{"formula": "orthorhombic PtCa₄", "sg": "Cmce", "xc": "r2SCAN+rVV10", "atomic volume [A^3/atom]": 36.2}
{"formula": "WMo2Cr", "sg": "P4mm", "xc": "r²SCAN", "real permittivity ε′ at 633 nm": 5.6, "imaginary part of the dielectric function at 633 nm": 31}
{"formula": "orthorhombic SnIn₃Mg₂", "sg": "Fmmm", "xc": "r²SCAN", "average Bader volume of Mg [Å3]": 7.8, "average Bader volume of In [Å3]": 31.4, "average Bader volume of Sn [Å3]": 36.3}
{"formula": "orthorhombic Ti₂Zn₃O₇", "sg": "Cmc2₁", "xc": "r²SCAN", "elastic stiffness constant C11 [GPa]": 304, "elastic stiffness constant C12 [GPa]": 118, "elastic stiffness constant C13 [GPa]": 140, "elastic stiffness constant C22 [GPa]": 270, "elastic stiffness constant C23 [GPa]": 89.9, "elastic stiffness constant C33 [GPa]": 277}